Within r2SCAN, Mg₅RhPt₄ (P4/mmm, No. 123) is found to have a plasma energy of 4.70 eV, a vF,rms of 6.58 ×10⁵ m/s, a ρ0 × λ of 17.0 ×10⁻¹⁶ Ω m², a smallest intraband plasma frequency of 4.62 eV, an ωp,max of 4.87 eV and a product of resistivity and electron mean free path along the most favourable axis of 15.3 ×10⁻¹⁶ Ω m².
Within r2SCAN, Hf₃Cr₂Ga₆ (Pmmn, No. 59) is found to have a largest local spin moment inside an integration sphere of 2.97 Bohr magnetons, an average spin splitting within 1 eV below the valence band maximum of 0.059 eV, a mean spin-splitting energy over the first 1 eV of the unoccupied bands of 0.050 eV, a highest degree of spin polarisation of an electric current of 10 % and a relative energy of the lowest-lying non-altermagnetic spin structure (lowest altermagnet taken as zero) of 29 meV per magnetic atom.
Within r2SCAN+rVV10, Ba₁₁Sb₁₀ (Immm, No. 71) is found to have a color coordinate L* of 69, a color coordinate a* of -1, a colour coordinate b* of 2 and a chroma (C*ab) of 3.
Within r2SCAN, Au₃Ge₂ (Cmcm, No. 63) is found to have an average Bader volume of Au of 20.8 Å^3 and an average Bader volume of Ge of 16.3 Å^3.
Sc5Zn (C2/m) was studied in r2SCAN, where its mean atoms-in-molecules (AIM) charge on Zn equals -2.13 e.
Within r2SCAN, AuRhS₂ (P2/c, No. 13) is found to have a mean atoms-in-molecules (AIM) charge on Au of 0.18 e, a mean atoms-in-molecules (AIM) charge on Rh of 0.63 e and a mean atoms-in-molecules (AIM) charge on S of -0.40 e.
Within HSE06, C₆H₄CuN₆O₂ (P2₁/m, No. 11) is found to have a theoretical bandgap energy of 3.91 eV.
C15 Laves phase CeMg2 (Fd-3m) was studied in r2SCAN, where its Re(ε) at 633 nm equals -11 and its imaginary part of the relative permittivity at 633 nm equals 14.